Calculated properties

La1 N2 O1 Ta1 (Fmmm), holes by HSE06+SOC -> maximum S²σ/τ at 300 K 14 ×10¹⁰ W/(m K² s), maximum S²σ/τ at 600 K 37 ×10¹⁰ W/(m K² s), maximum S²σ/τ at 900 K 66 ×10¹⁰ W/(m K² s)
GaO (P41212), holes by HSE06+SOC (remark: The holes are so heavy that they may hop rather than move in bands, which the calculation assumes) -> Seebeck coefficient at 300 K and a carrier concentration of 1e+18 cm⁻³ 832 μV K⁻¹, Seebeck coefficient at 300 K and a carrier concentration of 1e+19 cm⁻³ 633 μV K⁻¹, Seebeck coefficient at 300 K and a carrier concentration of 1e+20 cm⁻³ 434 μV K⁻¹, Seebeck coefficient at 300 K and a carrier concentration of 1e+21 cm⁻³ 233 μV K⁻¹